[the study of a defect (r2SCAN, against HSE06's band edges)] ZnBeGe₂N₄ (I-4), Co(Ge) center: defect's formation energy in mid-gap, under the growth that favours it = 3.21 eV, defect's formation energy in mid-gap on its cheapest site, under the growth that favours it = 3.21 eV
[the study of a defect (r2SCAN+rVV10, against HSE06's band edges)] ZnIn₄P₄S (R3m), Pt(In) center: defect's formation energy in mid-gap, under the growth that favours it = 2.57 eV